monoclinic zirconia, substitutional silver on the zirconium site, charge -2, spin 1/2, about C1 symmetry, nucleus: O with 2 Zr at 1.99 to 2.08 Å and 1 Ag at 2.07 Å, 2.07 Å from the atom with the most spin by r2SCAN on HSE06 geometries -> ¹⁷O quadrupole coupling constant -2.92 MHz, Voronoi atomic spin population ρ 0.136 electrons
rutile titanium dioxide, substitutional cobalt on the titanium site, charge -1, spin 2, about D2h symmetry, nucleus: O with 2 Ti at 1.90 Å and 1 Co at 2.01 Å, 2.01 Å from the atom with the most spin, mean of 4 alike by r2SCAN on HSE06 geometries (remark: the ground state is unsure) -> ¹⁷O quadrupole coupling constant -1.66 MHz, Voronoi atomic spin population ρ 0.117 electrons
cubic diamond (carbon), germanium at a substitutional site complexed with oxygen at a substitutional site, charge -1, spin 1/2, about C1 symmetry, nucleus: O with 1 C at 1.31 Å and 1 Ge at 1.71 Å, part of the defect, 1.88 Å from the atom with the most spin by DD-PBE0 on HSE06 geometries (remark: the sign means little, as η is near 1) -> ¹⁷O quadrupole coupling constant -9.03 MHz
zirconium silicate (ZrSiO4) (space group I41/amd), substitutional aluminum on the silicon site complexed with interstitial hydrogen, charge +1, spin 1/2, about C1 symmetry, nucleus: O with 1 Si at 1.63 Å and 2 Zr at 2.13 to 2.34 Å, 2.68 Å from the atom with the most spin by r2SCAN on HSE06 geometries -> ¹⁷O quadrupole coupling constant 2.81 MHz, Voronoi atomic spin population ρ 0.078 electrons
zinc oxide (ZnO), substitutional copper on the zinc site complexed with substitutional magnesium on the zinc site, charge 0, spin 1/2, about C1 symmetry, nucleus: O with 1 Mg at 1.95 Å, 1 Cu at 1.97 Å and 2 Zn at 1.97 to 1.98 Å, 1.97 Å from the atom with the most spin by r2SCAN on HSE06 geometries -> ¹⁷O quadrupole coupling constant 2.57 MHz, Voronoi atomic spin population ρ 0.051 electrons
ferroelectric orthorhombic hafnium oxide, substitutional silicon on the hafnium site complexed with substitutional silicon on the hafnium site, charge -1, spin 1/2, about C1 symmetry, nucleus: O with 1 Si at 1.65 Å and 2 Hf at 2.19 to 2.21 Å, 1.65 Å from the atom with the most spin by r2SCAN on HSE06 geometries (remark: this charge is never the stable one; the electron may be partly the host's own) -> ¹⁷O quadrupole coupling constant 3.12 MHz, Voronoi atomic spin population ρ 0.071 electrons
sapphire (alumina), substitutional calcium on the aluminum site complexed with substitutional yttrium on the aluminum site, charge 0, spin 1/2, about C1 symmetry, nucleus: O with 4 Al at 1.85 to 1.99 Å, 2.54 Å from the atom with the most spin by r2SCAN on HSE06 geometries -> ¹⁷O quadrupole coupling constant 1.56 MHz, Voronoi atomic spin population ρ 0.064 electrons
low quartz (silica), substitutional technetium on the silicon site, charge +1, spin 1, about C2 symmetry, nucleus: O with 2 Si at 1.60 to 1.62 Å, 4.1 Å from the atom with the most spin, mean of 2 alike by r2SCAN on HSE06 geometries -> ¹⁷O quadrupole coupling constant -4.99 MHz, Voronoi atomic spin population ρ 0.003 electrons
beta-Ga2O3 (space group C2/m), Ca on Ga's site next to N on O's site, charge +3, spin 1/2, on the O site with 3 Ga at a mean 1.91 Å and the Ga site with 6 O at a mean 2.00 Å, about C1 symmetry, nucleus: O with 1 N at 1.36 Å and 2 Ga at 2.02 to 2.15 Å, 1.36 Å from the atom with the most spin by r2SCAN on HSE06 geometries (remark: the sign means little, as η is near 1) -> ¹⁷O quadrupole coupling constant -12.0 MHz
bixbyite yttrium oxide, substitutional germanium on the yttrium site complexed with an oxygen vacancy defect, charge 0, spin 1/2, on the Y site with 6 O at a mean 2.28 Å, about C1 symmetry, nucleus: O with 4 Y at 2.21 to 2.35 Å, 3.86 Å from the atom with the most spin by HSE (remark: this charge is never the stable one; the sign means little, as η is near 1) -> ¹⁷O quadrupole coupling constant 0.79 MHz, η 0.92
tetragonal strontium titanate (space group I4/mcm), substitutional cobalt on the titanium site, charge 0, spin 1/2, about C1 symmetry, nucleus: O with 1 Co at 1.82 Å, 1 Ti at 2.16 Å and 4 Sr at 2.67 to 2.74 Å, 1.82 Å from the atom with the most spin by r2SCAN on HSE06 geometries (remark: some of the distortion may be the host's own) -> ¹⁷O quadrupole coupling constant -7.20 MHz, Voronoi atomic spin population ρ 0.096 electrons
magnesium oxide (MgO), substitutional niobium on the magnesium site, charge +1, spin 1, about D4h symmetry, nucleus: O with 6 Mg at 2.07 to 2.11 Å, 4.71 Å from the atom with the most spin, mean of 8 alike by r2SCAN on HSE06 geometries -> ¹⁷O quadrupole coupling constant 0.13 MHz, Voronoi atomic spin population ρ 0.001 electrons
HZO (HfZrO4) (space group Pc), substitutional lanthanum on the hafnium site complexed with substitutional yttrium on the zirconium site, polar orthorhombic phase, Hf and Zr in alternate (001) planes, charge -1, spin 1/2, about C1 symmetry, nucleus: O with 1 Hf at 2.02 Å, 1 Zr at 2.15 Å, 1 O at 2.28 Å and 1 La at 2.53 Å, 2.28 Å from the atom with the most spin by r2SCAN on HSE06 geometries (remark: this charge is never the stable one; the defect's images may have set the spin's place) -> ¹⁷O quadrupole coupling constant -6.11 MHz, Voronoi atomic spin population ρ 0.390 electrons
bixbyite In2O3 (space group Ia-3), Mg on In's site next to N on O's site, charge +2, spin 1, on the In site with 6 O at a mean 2.19 Å, about C1 symmetry, nucleus: O with 4 In at 2.16 to 2.23 Å, 2.84 Å from the atom with the most spin by r2SCAN on HSE06 geometries -> ¹⁷O quadrupole coupling constant -1.04 MHz, Voronoi atomic spin population ρ 0.034 electrons
HfSiO4 (space group I41/amd), Al on Si's site next to La on Hf's site, charge -1, spin 1/2, about C1 symmetry, nucleus: O with 1 Al at 1.75 Å and 2 Hf at 2.05 to 2.80 Å, with the most spin by r2SCAN on HSE06 geometries -> ¹⁷O quadrupole coupling constant -11.6 MHz, Voronoi atomic spin population ρ 0.636 electrons
hexagonal lanthanum oxide, substitutional cobalt on the lanthanum site, charge +1, spin 5/2, about C3v symmetry, nucleus: O with 1 Co at 1.84 Å and 3 La at 2.40 Å, 1.84 Å from the atom with the most spin by r2SCAN on HSE06 geometries -> ¹⁷O quadrupole coupling constant -3.13 MHz, Voronoi atomic spin population ρ 0.344 electrons